O–O pair (neutral atoms, isolated), lowest electronic state found, interaction energy divided by the bare nuclear Coulomb repulsion | scalar-relativistic r2SCAN (remark: not checked against measurements) | screening function at an interatomic distance of 0.07 Å 0.639 | screening function at an interatomic distance of 0.1 Å 0.545 | screening function at an interatomic distance of 0.125 Å 0.478 | screening function at an interatomic distance of 0.15 Å 0.420 | screening function at an interatomic distance of 0.2 Å 0.331 | screening function at an interatomic distance of 0.25 Å 0.270
isolated neutral I–Au atom pair, lowest electronic state found, interaction energy divided by the bare nuclear Coulomb repulsion | scalar-relativistic r2SCAN (remark: not checked against measurements) | screening function at an interatomic distance of 1.5 Å 0.000887 | screening function at an interatomic distance of 1.6 Å 0.000581 | screening function at an interatomic distance of 1.8 Å 0.000207 | screening function at an interatomic distance of 2 Å 1.82e-05 | screening function at an interatomic distance of 2.2 Å -7.09e-05 | screening function at an interatomic distance of 2.4 Å -0.000106
isolated neutral Pt–Hg atom pair, lowest electronic state found, interaction energy divided by the bare nuclear Coulomb repulsion | scalar-relativistic r2SCAN (remark: not checked against measurements) | screening function at an interatomic distance of 0.45 Å 0.0408 | screening function at an interatomic distance of 0.5 Å 0.0315 | screening function at an interatomic distance of 0.6 Å 0.0196 | screening function at an interatomic distance of 0.7 Å 0.0128 | screening function at an interatomic distance of 0.8 Å 0.00855 | screening function at an interatomic distance of 0.9 Å 0.00581
isolated neutral Cs–Pb atom pair, lowest electronic state found, interaction energy divided by the bare nuclear Coulomb repulsion | scalar-relativistic r2SCAN (remark: not checked against measurements) | screening function at an interatomic distance of 0.4 Å 0.0581 | screening function at an interatomic distance of 0.45 Å 0.0460 | screening function at an interatomic distance of 0.5 Å 0.0372 | screening function at an interatomic distance of 0.6 Å 0.0250 | screening function at an interatomic distance of 0.7 Å 0.0170 | screening function at an interatomic distance of 0.8 Å 0.0120
isolated neutral N–Hg atom pair, lowest electronic state found, interaction energy divided by the bare nuclear Coulomb repulsion | scalar-relativistic r2SCAN (remark: not checked against measurements) | screening function at an interatomic distance of 0.2 Å 0.218 | screening function at an interatomic distance of 0.25 Å 0.169 | screening function at an interatomic distance of 0.3 Å 0.132 | screening function at an interatomic distance of 0.35 Å 0.104 | screening function at an interatomic distance of 0.4 Å 0.0827 | screening function at an interatomic distance of 0.45 Å 0.0670
an isolated pair of neutral Cr and Ru atoms, lowest electronic state found, the interaction energy over the bare nuclei's repulsion | scalar-relativistic r2SCAN (remark: not checked against measurements) | screening function at an interatomic distance of 2 Å -0.000218
isolated neutral B–Tl atom pair, lowest electronic state found, interaction energy divided by the bare nuclear Coulomb repulsion | scalar-relativistic r2SCAN (remark: not checked against measurements) | screening function at an interatomic distance of 0.5 Å 0.0579 | screening function at an interatomic distance of 0.6 Å 0.0401 | screening function at an interatomic distance of 0.7 Å 0.0274
an isolated pair of neutral C and Co atoms, lowest electronic state found, the interaction energy over the bare nuclei's repulsion | scalar-relativistic r2SCAN (remark: not checked against measurements) | screening function at an interatomic distance of 0.1 Å 0.492 | screening function at an interatomic distance of 0.125 Å 0.428 | screening function at an interatomic distance of 0.15 Å 0.373 | screening function at an interatomic distance of 0.2 Å 0.284 | screening function at an interatomic distance of 0.25 Å 0.218 | screening function at an interatomic distance of 0.3 Å 0.171
an isolated pair of neutral I and Tl atoms, lowest electronic state found, the interaction energy over the bare nuclei's repulsion | scalar-relativistic r2SCAN (remark: not checked against measurements) | screening function at an interatomic distance of 0.9 Å 0.00855 | screening function at an interatomic distance of 1 Å 0.00603 | screening function at an interatomic distance of 1.1 Å 0.00425
isolated neutral V–Mn atom pair, lowest electronic state found, interaction energy divided by the bare nuclear Coulomb repulsion | scalar-relativistic r2SCAN (remark: not checked against measurements) | screening function at an interatomic distance of 0.5 Å 0.0633 | screening function at an interatomic distance of 0.6 Å 0.0382 | screening function at an interatomic distance of 0.7 Å 0.0232
isolated neutral Rb–Re atom pair, lowest electronic state found, interaction energy divided by the bare nuclear Coulomb repulsion | scalar-relativistic r2SCAN (remark: not checked against measurements; lacks spin-orbit coupling, which matters here) | screening function at an interatomic distance of 1.1 Å 0.00400 | screening function at an interatomic distance of 1.2 Å 0.00282 | screening function at an interatomic distance of 1.3 Å 0.00201 | screening function at an interatomic distance of 1.4 Å 0.00144 | screening function at an interatomic distance of 1.5 Å 0.00102 | screening function at an interatomic distance of 1.6 Å 0.000720
an isolated pair of neutral Ca and Hg atoms, lowest electronic state found, the interaction energy over the bare nuclei's repulsion | scalar-relativistic r2SCAN (remark: not checked against measurements) | screening function at an interatomic distance of 2.2 Å 0.000233 | screening function at an interatomic distance of 2.4 Å 0.000139 | screening function at an interatomic distance of 2.6 Å 6.71e-05 | screening function at an interatomic distance of 2.8 Å 2.32e-05 | screening function at an interatomic distance of 3 Å -1.55e-06 | screening function at an interatomic distance of 3.25 Å -1.63e-05
isolated neutral Mo–Ba atom pair, lowest electronic state found, interaction energy divided by the bare nuclear Coulomb repulsion | scalar-relativistic r2SCAN (remark: not checked against measurements) | screening function at an interatomic distance of 0.35 Å 0.0909 | screening function at an interatomic distance of 0.4 Å 0.0716 | screening function at an interatomic distance of 0.45 Å 0.0580 | screening function at an interatomic distance of 0.5 Å 0.0478 | screening function at an interatomic distance of 0.6 Å 0.0327 | screening function at an interatomic distance of 0.7 Å 0.0221
isolated neutral Mn–W atom pair, lowest electronic state found, interaction energy divided by the bare nuclear Coulomb repulsion | scalar-relativistic r2SCAN (remark: not checked against measurements) | screening function at an interatomic distance of 0.3 Å 0.115 | screening function at an interatomic distance of 0.35 Å 0.0888 | screening function at an interatomic distance of 0.4 Å 0.0688 | screening function at an interatomic distance of 0.45 Å 0.0538 | screening function at an interatomic distance of 0.5 Å 0.0427 | screening function at an interatomic distance of 0.6 Å 0.0276
isolated neutral Se–Ta atom pair, lowest electronic state found, interaction energy divided by the bare nuclear Coulomb repulsion | scalar-relativistic r2SCAN (remark: not checked against measurements) | screening function at an interatomic distance of 0.8 Å 0.0112 | screening function at an interatomic distance of 0.9 Å 0.00772
isolated neutral Ca–Tl atom pair, lowest electronic state found, interaction energy divided by the bare nuclear Coulomb repulsion | scalar-relativistic r2SCAN (remark: not checked against measurements; lacks spin-orbit coupling, which matters here) | screening function at an interatomic distance of 2.8 Å -6.15e-05